Q: What does vdW-DF-C09 give for AgCo2Ni (Pmm2)?
A: The mean atomic volume is 12.2 Å^3/atom.

Q: What does RPBE give for rutile SnO2 (P42/mnm)?
A: The theoretical bandgap energy is 0.00 eV.
In the lab, it shows a band gap of 3.5 eV (rutile).

Task: estimate the SevenNet-0 (machine-learned potential) result for rhombohedral Mg2ZrGeO6 (#146).
Answer: c44 63.33 GPa, Poisson's ratio (Voigt–Reuss–Hill average) 0.284, longitudinal acoustic velocity (polycrystalline average) 7.063 km/s, vt (polycrystal) 3.878 km/s and elastic-constant Debye temperature TD 578.5 K

Task: estimate the PBEsol result for orthorhombic Pb3Si5 (#25) (biaxially strained by -1% in the (001) plane) (remark: doubtful).
Answer: E(ε) − E(0) 1.118 meV/atom